Q: What does HSE give for Na4O6TeZn in C2/m?
A: The computed bandgap energy is 3.76 eV.

Task: estimate the GGA-PBEsol result for Al2Rh in I4/mmm.
Answer: K_0 166 GPa

Task: estimate the DD-r²SCANH with spin-orbit coupling result for F4RbSc in Pmmn.
Answer: DD-r2SCANH minimum direct gap minus fundamental gap 0.00 eV

Task: estimate the r²SCAN result for Li31GdPO8Cl15 in P4mm.
Answer: enthalpy of formation -1.96 eV atom⁻¹